diantimony triselenide (space group R-3m) / hybrid DFT (HSE06) / calculated layer band gap 1.00 eV